## HfTiV2C2N2 (P4/mmm), 2 + 2 superlattice
PET-OMat-S (machine-learned potential) results
ΔEf: -1.0 eV atom⁻¹

## tetragonal Fe2Co2NiPt (P4mm, No. 99), 2 + 2 superlattice
MACE-MPA-0 (machine-learned potential) results
mean atomic volume: 12 Å3/atom